crystal & theory & remark & result \\
\hline
La2O2Te(101) (I4/mmm) on a CaS(100) (Fm-3m) substrate, fit 2 & r2SCAN+rVV10 & - & work of separation W_sep 0.722 J m⁻²; minimum atom–atom distance between film and substrate 2.37 angstrom; dipole-induced potential shift at the interface -1.28 eV \\
BL OsOCl2 & r2SCAN+rVV10 & this method failed a lab check: normal stiffness & out-of-plane interlayer stiffness 52.9 GPa/nm \\
BaZrO3(100) (Pm-3m) on a SiSe2(010) (Ibam) substrate & r2SCAN+rVV10 & - & work of separation W_sep 0.370 J m⁻²; minimum atom–atom distance between film and substrate 3.09 angstrom; dipole-induced potential shift at the interface 0.690 eV \\
vertical PbO/MoSeTe heterostructure of monolayers & HSE06 with r2SCAN's spin-orbit shift & - & calculated bandgap of MoSeTe 1.59 eV; calculated bandgap of PbO 3.56 eV \\